Simulation summary

Q: What does DFT (r2SCAN) give for P substituting for Ru at the metastable form of the coincidence interface of RuAl(110) with O-terminated α-quartz SiO2(0001) (one solute atom per 1.26 nm², matched at 10:6 surface cells, rotated by 0°, SiO2 strained by 1.1% and -1%) (remark: not checked against measurements; an idealized interface, with no sites tried inside the SiO2; the partner has distorted; the clean interface may be only metastable; the host has moments that may be an artifact; the interface was relaxed in a higher electronic state; the conductor would break within itself first; the fracture surfaces are metastable; the bare oxygen-rich face may have a lower form)?
A: The free-surface segregation energy from a substitutional site in bulk RuAl (negative if bound) (solute on the RuAl fracture surface) is -3.92 eV.

Q: What does DFT (r2SCAN) give for Al substituting for Ru at the coincidence interface of RuAl(110) with N-terminated TiN(111) (one antisite atom per 1.64 nm², matched at 13:21 surface cells, rotated by 11.3°, TiN strained by 1.7% and -1.2%) (remark: not checked against measurements; an idealized interface, with no sites tried inside the TiN; the host has moments that may be an artifact)?
A: The free-surface segregation energy from a substitutional site in bulk RuAl (negative if bound) (antisite atom on the RuAl fracture surface) is -1.09 eV.

Q: What does DFT (r2SCAN) give for S-for-Al substitution at the CSL interface of RuAl(110) and WC-type TaN(0001) (Ta-terminated) (one solute atom per 1.51 nm², matched at 6:10 surface cells, rotated by 24.7°, TaN strained by 1.6% and -0.5%) (remark: not checked against measurements; an idealized interface, with no sites tried inside the TaN; the host has moments that may be an artifact; may not be fully relaxed; the conductor would break within itself first)?
A: The free-surface segregation energy from a substitutional site in bulk RuAl (negative if bound) (solute on the RuAl fracture surface) is -1.47 eV.